Simulation summary

When bond scission in a free RuF2(OH) molecule to form RuF2 and OH is calculated with CCSD(T)//ωB97X-D3(BJ) (remark: not checked against measurements), the energy required to break the bond at T = 0 K is 2.40 eV. When As on N's site in wurtzite AlN (space group P63mc) (charge 0, atom: N with 4 Al at 1.91 to 1.92 Å, 4.9 Å from the defect) is calculated with PBEsol ΔSCF on r2SCAN geometries (remark: such values missed their lab check), the N 1s core-level shift relative to the perfect crystal is 0.21 eV. When the reactant complex of the gas-phase ligand exchange SiHCl3 + AlI3 → SiCl3I + AlHI2 (singlet) is calculated with ωB97X-D3(BJ), the S − S(separated reactants) at 298 K and 1 bar is -155.0 J/(mol K), the r(Cl–Al) for the extra bond linking the two reactants is 2.48 Å, the order of the additional chlorine-aluminum bond between the two reacting species from Mayer analysis is 0.42 and the net Hirshfeld charge on the first reactant moiety is 0.20 e. We ran r²SCAN on m-phase ZrO2 (P21/c) with a cerium content of 3.12% of all cations (unstressed, disorder represented by a single Zr31CeO64 quasirandom cell) (remark: not checked against measurements) and found that its mean high-frequency relative permittivity is 4.91. When the reaction O-H* + SiH(NMe2)3 → O-Si(NMe2)3* + H2 (SiH(NMe2)3 = tris(dimethylamino)silane) on a-SiO2 (4.1 OH/nm²) (1.45 nm² surface unit cell, gas-phase pressure of 10 Pa) is calculated with transition-state theory on optB88-vdW//r2SCAN+rVV10 (remark: r2SCAN+rVV10 missed its lab check on sticking probabilities; one patch of a glass that a learned potential made; the slab has a lower form; with estimated vibrations), the log10 of the rate constant from the adsorbed state in s⁻¹ at 250 °C is -1.5. When a freestanding NW (wire axis ∥ [111], D = 0.56 nm) of cubic gold (space group Fm-3m) (temperature 300 K, axial current flow, 10 atoms in the 1D unit cell) is calculated with r²SCAN (remark: not checked against measurements; partly reconstructed from the ideal cut), the ballistic conductance Gb with EF shifted by -0.2 eV is 2.96 G₀, the ballistic conductance Gb with EF shifted by -0.1 eV is 3.00 G₀, the ballistic conductance Gb with EF shifted by +0.1 eV is 3.00 G₀ and the ballistic conductance Gb with EF shifted by +0.2 eV is 2.95 G₀. We ran LAK on r2SCAN geometries on an O atom (neighbours Ga at 1.92 Å (which has 4 O), Zn at 2.00 Å (4 O), In at 2.17 Å (4 O), Zn at 2.19 Å (4 O); 3.05 Å from the defect) at an O vacancy (charge +1; the missing O was bonded to 2 In and 1 Ga; nearest metals In at 1.6 Å, In at 2.3 Å, Ga at 2.8 Å, Zn at 3.3 Å and Ga at 3.4 Å) in amorphous In-Ga-Zn oxide (In:Ga:Zn = 1:3:2) (remark: a learned potential made the glass; this form is never the stable one in HSE06) and found that its l = 0 component of the spin population in the atom's PAW augmentation sphere is 0.004 electrons and its p contribution to the atom's net spin in its projector augmented-wave (PAW) sphere is 0.033 electrons. We ran rev-vdW-DF2 on *CH2CHC(CCH)CHC + *O → *CHCHC(CCH)CHC + *OH on Ru(10-15) and found that its carbon-hydrogen distance in the activated complex (bond being broken) is 1.53 Å, its length of the forming H-O bond in the transition state is 1.27 Å, its absolute value of the transition-state imaginary frequency, frozen slab is 1656 cm⁻¹, its total net Bader charge of the adsorbed species in the TS geometry is -2.11 e and its ZPE correction to Ea,fwd is -0.17 eV.